Computed values

Calculations on a garnet-type Sr3Y2Ge3O12(100) slab with r²SCAN (remark: may be polar) yield a surface energy per unit area of 1.54 J/m².

Calculations on a Hf2ZrSnN(001) slab (Cmcm) with r²SCAN yield a surface energy per unit area of 1.80 J/m².